compound, symmetry, system, functional, remark, result, expt.
hexagonal TiNbGaC, #187, "Si atom occupying a C lattice site (Si(C)), with 12.5% silicon", GGA-PBEsol, -, density of states within about 0.4 eV of the Fermi energy 0.367 states/eV per atom, -
tetragonal Np₂Se₅, #137, "neutral vacancy on the Se sublattice (V(Se)) (4-fold site), supercell size: 28 atoms", DFT-LDA, doubtful, net spin magnetic moment per cell 28 μB, -
tetragonal ErFe₂Si₂, #139, "neutral vacancy on the Er sublattice (V(Er)), supercell size: 25 atoms", GGA-PBEsol, -, density of states within about 0.4 eV of the Fermi energy 1.667 states/eV per atom; spin polarization near the Fermi level -66.03 %; net spin magnetic moment per cell 16.42 μB; highest spin moment of any atom 2.626 μB, -
tetragonal ordered Ga₀.₂₅Al₀.₇₅As₀.₅Sb₀.₅, #115, "neutral Al-on-As antisite defect (Al(As)), 32-atom supercell, elemental reference states", GGA-PBEsol, -, defect formation energy 3.1 eV, -
rhombohedral Sc₂S₃ (101̄0), #167, 3.7 Å thin film, HISS, -, calculated direct band gap 4.186 eV, bulk Sc2S3 (Fddd): band gap = 2.8 eV
tetragonal Nb₂Pt₉Al, #123, -, v2-sregTM, -, density of states within about 0.4 eV of the Fermi energy 0.745 states/eV per atom, -
Mg4CuGa, C2/c, "(001) surface, 7.2 Å film", DFT-LDA, doubtful: it includes the strain energy of another functional's geometry, γ_surf 1.1 J/m^2, -
CoAuSn6, R-3, "Ni substituting for Co, 1 in 4", DFT-LDA, -, density of states within about 0.4 eV of the Fermi energy 0.488 states/eV per atom, -